Calculated properties

| compound | space group | system | lab value | method | remark | E$_{vac}$ − E$_F$ [eV] |
|---|---|---|---|---|---|---|
| Cu(100) with W in a quarter of its top layer | - | - | - | RPBE | the added element's arrangement is assumed | 4.44 |
| NiSi2 | - | (110) surface, fluorite structure, unreconstructed, terrace ending in a whole Si-Ni-Si layer, vicinal to (111), lowest-energy edge termination in PBEsol at midway chemical potentials, whose least coordinated atom is Ni with 6 neighbours, stoichiometric | - | LDA on rescaled PBEsol geometries | not checked against measurements | 4.81 |
| AlCu(110) surface | C2/m | outer planes as cut: Cu/Al/Cu/Cu at depths of 0.0/0.4/0.6/1.0 Å, axes: 12.1 × 4.1 × 6.9 Å | - | optB88-vdW//rev-vdW-DF2 | not checked against measurements | 4.58 |
| ZrSi$_2$ (zirconium disilicide) | Cmcm | (011) surface, outer planes as cut: Si/Si/Zr/Si2 at depths of 0.0/0.4/0.6/1.1 Å, axes: 3.7 × 14.8 × 3.7 Å | ZrSi2 (Cmcm): work function = 3.95 eV | rev-vdW-DF2 | not checked against measurements; the surface reconstructs far from this termination | 4.50 |
| TiSi$_2$ (titanium disilicide) | Fddd | (110) surface, outer planes as cut: Si2/Ti2/Si2/Si2 at depths of 0.0/0.7/1.4/2.1 Å, axes: 4.8 × 8.3 × 8.5 Å | TiSi2 (Fddd): work function = 3.95 eV | r2SCAN+rVV10//rev-vdW-DF2 | not checked against measurements | 4.20 |
| Al$_5$W(10-12) surface | P6$_3$22 | outer planes as cut: AlW/Al2/AlW/Al2 at depths of 0.0/0.5/1.0/1.5 Å | - | r2SCAN+rVV10//rev-vdW-DF2 | not checked against measurements | 4.34 |
| RuAl (ruthenium aluminide) | Pm-3m | (401) surface, unreconstructed, vicinal to Al-ended (100), second lowest-energy edge termination in PBEsol at midway chemical potentials, whose least coordinated atom is Al with 8 neighbours, with 0.5 fewer Al atoms per period than the crystal and its terraces would have | - | RPBE on rescaled PBEsol geometries | not checked against measurements | 3.72 |
| Ir(111) with one in four surface atoms substituted by Ni | - | - | - | r2SCAN+rVV10 | the slab's magnetism may be an artefact; the added element's arrangement is assumed | 5.46 |